WMoV₂O₁₀ (space group P4̄, tetragonal)
functional: r²SCAN
remark: doubtful
hole effective mass (harmonic mean over directions): 2.141 mₑ
largest local spin magnetic moment μ_spin: 0.937 Bohr magnetons
median photon energy of the optical transitions: 5.801 eV

PtCo₄Ti (space group F4̄3m, cubic), nickel replacing cobalt (NiCo), 1 in every 16 substituted
functional: r²SCAN
remark: doubtful
unit cell dimension a: 6.663 Å
mean distance between the dopant and its 6 nearest neighbours: 2.372 Å
ΔV/V (per-atom volumes): -0.102 %

Cr2Ir3B5 (space group Imm2), neutral Ir-on-Cr antisite, 50-atom cell, from the pure elements
functional: GGA-PBEsol
E_f: 0.73 eV

AgZnPO4 (space group I-4)
functional: GGA-PBEsol
remark: doubtful
hole effective mass (harmonic mean over directions): 3.969 mₑ